First-principles data

We ran r²SCAN on Al4Rh2O9 (space group P6_322) and found that its lattice thermal conductivity along a at 300 K by the Boltzmann equation in r2SCAN is 33.40 W/(m K), its lattice thermal conductivity along b at 300 K by the Boltzmann equation in r2SCAN is 33.40 W/(m K), its lattice thermal conductivity along c at 300 K by the Boltzmann equation in r2SCAN is 23.44 W/(m K), its free path beyond which half of the heat is carried at 300 K by the Boltzmann equation in r2SCAN is 100.7 nm, its mean lattice thermal conductivity with one isotope of each element at 300 K by the Boltzmann equation in r2SCAN is 30.20 W/(m K) and its share of the heat-carrying phonons' scattering that is by four-phonon collisions at 300 K by the Boltzmann equation in r2SCAN is 1.8 %.
We ran vdW-DF3-opt2 on beryllium (space group R-3m) and found that its formation energy is 0.02 eV per atom.